Fe5 Ni2 Pd1 Pt2 [Pmmm] was studied in EAM (force field), where its bulk modulus equals 165 GPa.
A Sn substitutional on Ta in TiAl3-type TaPd3 (20% Sn) was studied in DFT (r2SCAN), where its density of states within about 0.4 eV of the Fermi energy equals 0.387 states/eV per atom.
Mo2SSe2Te [C2/m] was studied in HSEsol, where its calculated band gap Eg equals 1.03 eV.
Within DFT-PBEsol, the (100) surface of Mn4Co3Ni [I4/mmm] (8.0 Å film) is found to have an electron work function of 4.81 eV.
A (11-20) film of Cs3K2AuAs2 (about 9 Å thick (on the ordered crystal's own axes), with Ag for the outermost Au) was studied in DFT (r2SCAN), where its EA equals 1.92 eV.
Within PBEsol+DMFT, Ta2V2CN3 [P3m1] is found to have a maximum dynamically screened moment of a d shell in the paramagnetic state of 0.386 μB and a largest unscreened (instantaneous) d-shell local moment of 1.770 μB.
Within DFT (r2SCAN), titanium disilicide (TiSi2) [C2/c] is found to have a density of states within about 0.4 eV of the Fermi energy of 0.263 states/eV per atom.
Within DFT-PBEsol, a Ge substitutional on Sn in wurtzstannite copper zinc tin sulfide (1 in 4) is found to have a calculated energy gap between occupied and unoccupied states of 0.146 eV.
Within DFT (r2SCAN), As4 Ba4 Bi3 Pd8 Sb1 [Amm2] is found to have a V/N of 23.8 Å³ per atom.
Within vdW-DF2, a neutral Te-on-Pb antisite in langasite-type Pb3Mn3P2TeO14 (46-atom cell, from the pure elements) (remark: not the ground state; doubtful: it includes the strain energy of another functional's geometry) is found to have an E_form of 3.15 eV.
Within DFT-PBEsol, a (1 0 0)-oriented surface of Ag1 Ta1 Zr1 [P4/nmm] (5.1 Å film) is found to have a calculated band gap Eg of 0.00 eV.
Pb4SeTe3 [C2/m] was studied in hybrid DFT (HSE06), where its calculated widest DOS gap near the Fermi level EF equals 0.945 eV and its calculated energy gap between occupied and unoccupied states equals 0.945 eV.
Within DFT (r2SCAN), Cu1 Pb2 [Fm-3m] is found to have a bulk modulus of 56 GPa.
Rh2Co5Ni [R3m] was studied in SevenNet-0 (machine-learned potential), where its elastic stiffness c44 equals 54.37 GPa, its Poisson's ratio (Hill) equals 0.370, its speed of sound (longitudinal, polycrystalline) equals 5.849 km s⁻¹, its speed of sound (shear waves, polycrystal) equals 2.653 km s⁻¹ and its Debye temperature ΘD from the average sound velocity equals 391.7 K.
Within DFT-PBEsol, a neutral Pt-on-Ni antisite in Co1 Ni1 Pt2 [Pmm2] (32-atom cell) is found to have a density of states within about 0.4 eV of the Fermi energy of 1.234 states/eV per atom, a spin polarisation of the electronic states near the Fermi level of -41.57 %, a total magnetization of the cell of 25.94 μB and a largest local magnetic moment (spin contribution) of 1.933 μB.
Within hybrid DFT (HSE06), LaMo2Si2C [P4/mmm] is found to have a bulk modulus of 183 GPa.
Within r2SCAN+D4, a (1 1 0)-oriented surface of strontium carbonate (SrCO3) [Ama2] (8.0 Å film) is found to have an E_surf of 0.54 J/m^2.
A (1 0 0)-oriented surface of Ba1 Cu2 Sb2 [P4/nmm] (9.3 Å film) was studied in hybrid DFT (HSE06), where its electron work function equals 3.96 eV.
At4 Ba4 Pb1 [C2/m] was studied in PET-MAD-S 1.6 (machine-learned potential), where its lowest optical phonon frequency at Γ (imaginary shown as negative) equals 21.13 cm-1.
A Ge substitutional on As (site 6 of 6) in Al2 As6 Ga3 In1 [P1] (1 in 12) was studied in rSCAN (remark: doubtful: it includes the strain energy of another functional's geometry), where its substitutional energy equals 1.89 eV.
Within hybrid DFT (HSE06), a neutral In vacancy in InAl3P3As [Cm] (48-atom cell, from the pure elements) (remark: doubtful) is found to have an E_form of 4.88 eV.
Within r2SCAN+SOC, a neutral vacancy on the Te sublattice (next to 1 Cu and 2 Pt) in Cu1 Pt1 Te4 [P2/m] (48-atom cell) is found to have a density of states within about 0.4 eV of the Fermi energy of 0.468 states/eV per atom.
Within DFT (r2SCAN), Mo substituting for Pd (site 1 of 4) in Pd20Te7 [R-3] (1 in 20) is found to have a lattice parameter a of 11.94 Å, a c lattice constant of 11.34 Å, a doped-site bond distance d_avg, averaged over the 10 nearest neighbours of 2.815 Å and a relative change in volume per atom of 0.418 %.
Within BEEF-vdW, Ge2SbS3 [P-1] is found to have a density of states within about 0.4 eV of the Fermi energy of 0.194 states/eV per atom.